formula  symmetry  case  theory  result
Cu₂GeTeS₂  Cc  -  the study of doping limits (r²SCAN, against HSE06's band edges)  p-type Fermi level limit above Ev -0.48 eV; n-type pinning energy below the CBM 0.43 eV
SnSb₂Te₃  P3̄m1  -  r²SCAN+rVV10  bulk modulus 35 GPa
AuSc₇In₈F₄₈  R3̄  -  PBE0  E_f -3.2 eV/atom
WC-type CrC  P-6m2  (11-21) surface, no spin  r2SCAN  surface energy 3.4 J m⁻²
RbY(SeO₄)₂  I4̄  -  r2SCAN  E_f -1.6 eV/atom
Tl₅PbBi₂  Pbam  -  r2SCAN  E_f 0.0 eV/atom
Bi3InS6  R3m  -  DD-RSH-CAM with spin-orbit coupling  offset of the lowest direct gap above the band gap calculated with DD-RSH-CAM 0.00 eV
MnFeAl  P4/nmm  j: 1.0, double counting: fixed, kelvin: 600  r²SCAN+DMFT at 600 K with J = 1 eV and a fixed double counting  magnetic-ion character at the poorer band edge in DMFT, set to 0 if gapless or if a wide band determines the gap 0.00 %